trigonal V2CS2 [P-3m1] by r²SCAN+D3(BJ) → volume per atom 13.4 Å^3/atom
tetragonal Hf2Si [I4/mcm], substitutional Cu on the Hf site (Cu_Hf), 25% Cu by r²SCAN → lattice parameter along the a axis 6.314 Å, cell length c 5.191 Å, average distance from the dopant site to its 15 nearest neighbors 3.087 Å, relative variation of the volume per atom -6.974 %